FeCoCu2Be3 (I4mm, #107) | DFT-r2SCAN (remark: the magnetic order is undecided) | net magnetization 0.00 μ_B/atom
Ti2CuZn3 (P6_3/mmc, #194) | DFT-r2SCAN | net magnetization 0.48 μ_B/atom
BiNi2TiO6 (P2_12_12_1, #19) | r2SCAN+U+rVV10 | net magnetization 0.30 μ_B/atom
Ti2SnO4 (P2_1/c, #14) | r2SCAN+U+rVV10 | net magnetization 0.00 μ_B/atom
Y2Cu9O12 (P4_2/mmc, #131) | r2SCAN+U | net magnetization 0.00 μ_B/atom
Cu4HfO4 (P4122) | DFT-r2SCAN | net magnetization 0.00 μ_B/atom
CoRu2S6 (Pca2_1, #29) | r2SCAN+rVV10 (remark: the magnetic order is undecided) | net magnetization 0.11 μ_B/atom
Ti5O8 (Cmcm) | r2SCAN+U | net magnetization 0.00 μ_B/atom
SrCa4Si2 (I4/mmm, #139) | DFT-r2SCAN | net magnetization 0.00 μ_B/atom
Mn2PtAl (Pmmn) | DFT-r2SCAN | net magnetization 0.00 μ_B/atom
BaOs2O6 (P4/m, #83) | DFT-r2SCAN | net magnetization 0.00 μ_B/atom
Mo2MnB4 (Immm, #71) | DFT-r2SCAN | net magnetization 0.00 μ_B/atom